RuCu (#187) | DFT-PBEsol | ρλ figure of merit for basal-plane transport 4.171 10⁻¹⁶ Ω m² | ρλ along the c-axis 5.776 10⁻¹⁶ Ω m²